DFT results

an O vacancy with added S near the interface of amorphous SiO2 on amorphous InGaZnO4 (model 2), 1.7 Å into the amorphous SiO2 from interface 1
functional: DFT (r2SCAN)
remark: one site in one model; not checked against measurements
binding energy of S relative to a free S atom (positive if bound), charge state 0 before and after binding: 5.49 eV
binding energy with respect to atomic S (positive = exothermic binding) at E_F = E_C of amorphous InGaZnO4: 5.49 eV

an O vacancy with added S near the interface of amorphous HfO2 on amorphous InGaZnO4, 0.8 Å into the amorphous InGaZnO4 from interface 1
functional: DFT (r2SCAN)
remark: one site in one model; a nearby site is lower; a lower state of another sort isn't counted; includes a wider rearrangement of the stack; a lower structure may be missing; not checked against measurements
binding energy of S relative to a free S atom (positive if bound), charge state +2 before and after binding: 2.79 eV
binding energy with respect to atomic S (positive = exothermic binding) at E_F = E_C of amorphous InGaZnO4: 2.79 eV

an O vacancy with added S near the interface of amorphous HfO2 on amorphous InGaZn4O7, 0.6 Å into the amorphous InGaZn4O7 from interface 1
functional: HISS
remark: one site in one model; not checked against measurements
binding energy of S relative to a free S atom (positive if bound), charge state +1 before and after binding: 3.29 eV
binding energy of S relative to a free S atom (positive if bound), charge state 0 before and after binding: 4.99 eV

an O vacancy with added S near the interface of amorphous Al2O3 on amorphous InGa3Zn2O8, 0.3 Å into the amorphous InGa3Zn2O8 from interface 1
functional: HISS
remark: one site in one model; includes a wider rearrangement of the stack; a lower structure may be missing; an unsure charge correction; not checked against measurements
energy required to remove the S atom to a free atom, with the Fermi level at the VBM of amorphous InGa3Zn2O8: 6.50 eV
binding energy with respect to atomic S (positive = exothermic binding) at E_F = E_V + E_g/2 of amorphous InGa3Zn2O8: 2.69 eV

V_O with added S near the a-Al2O3/a-InGaZnO4 interface, 6.4 Å into the a-InGaZnO4 from interface 1
functional: hybrid DFT (HSE06)
remark: one site in one model; its depth differs with its charge; not checked against measurements
binding energy of S relative to a free S atom (positive if bound), charge state +1 before and after binding: 1.95 eV

V_O with added S near the a-Al2O3/a-In3GaZn2O8 interface, 0.4 Å into the a-In3GaZn2O8 from interface 1
functional: HISS
remark: one site in one model; not checked against measurements
binding energy of S relative to a free S atom (positive if bound), charge state +1 before and after binding: 3.25 eV
binding energy of S relative to a free S atom (positive if bound), charge state 0 before and after binding: 4.26 eV

V_O with added S near the a-Al2O3/a-InGaZn4O7 interface, 0.1 Å into the a-Al2O3 from interface 1
functional: HISS
remark: one site in one model; not checked against measurements
binding energy of S relative to a free S atom (positive if bound), charge state +1 before and after binding: 3.45 eV